DFT results

With PBE, we obtain for a substitutional C impurity at the B site (C_B) in dicobalt boride (Co₂B) in #140 (1 out of 8) a density of states within about 0.4 eV of the Fermi level of 1.019 states/eV per atom, a spin polarisation near the Fermi level of -51.81 %, a net spin moment of the cell of 16.85 μB and a largest spin moment on one atom of 1.136 μB.
Calculations on a (1 1 1) slab of L12-ordered Fe₃Pt (film thickness 8.5 Å) with PBE yield a net moment of 2.18 μB per atom.
With PBE, we obtain for a (1 0 0) slab of CoAuGeSi in #31 (film thickness 5.4 Å) a work function of 4.51 eV.
With BKS (force field), we obtain for a (1 1 0) slab of orthorhombic tridymite (silicon(IV) oxide) in #20 (film thickness 4.4 Å) a surface energy of 1.39 J/m². In experiments on SiO2 (phase not stated), the mean surface energy is 0.307 J/m² (silica).
Calculations on CsRbPtI₆ in #216 with r²SCAN yield an energy of formation of -1.11 eV per atom.
With PBEsol, we obtain for a substitutional Al impurity at the Co site (Al_Co) in rutile-type cobaltous fluoride (1-in-8 doping, with -1.6% equibiaxial strain parallel to (001)) a lattice constant a of 4.542 Å, a lattice constant c of 3.198 Å, a mean distance from the doped site to its 6 nearest neighbours of 1.821 Å and a change in volume per atom of -1.206 %.
With HSEsol, we obtain for an atomically thin sheet of platinum disulphide (PtS₂) in #164 (2-layer) an electron affinity of 4.69 eV.
With PBE, we obtain for a (1 1 0) slab of titanium(III) nitride (TiN) (film thickness 4.5 Å) (remark: doubtful: it includes the strain energy of another functional's geometry) a surface energy of 2.85 J/m².
With SCAN, we obtain for the (10-10) surface of InAlS3 in R-3 (7.3 Å film) an electron affinity of 4.87 eV.
Calculations on a sheet of HfSSe with PBE yield an electron affinity of 4.98 eV.
Calculations on Si₅C in #119 with MACE-MPA-0 (machine-learned potential) (remark: doubtful: it relaxed to a cell whose proportions differ from the given one's by over 8%) yield a volume of 16.2 Å³ per atom.
With PBEsol, we obtain for the (100) surface of GeSi5 in I-4m2 (5.8 Å film, hydrogen-capped) a surface energy relative to the bulk and H2 molecules of 0.202 J/m².
Calculations on GaAl₅PSb₅ in #6 with PBE yield a hole mass (harmonic mean over directions) of 0.152 m_e.
With r²SCAN, we obtain for TiTaAl4 in Amm2 a density of states within about 0.4 eV of the Fermi level of 0.396 states/eV per atom.
With PBEsol0, we obtain for a neutral Pt vacancy (V_Pt) (next to 3 Ge, 1 Si and 4 Ti) in ordered TiPtGe₀.₅Si₀.₅ in #160 (periodic cell with 24 atoms) a calculated widest gap near the Fermi level of 1.791 eV and a calculated gap between filled and empty levels of 1.791 eV.
Calculations on a (1 0 0) slab of Ni₂GaBi in #31 (film thickness 6.1 Å) with PBE yield a work function of 4.40 eV.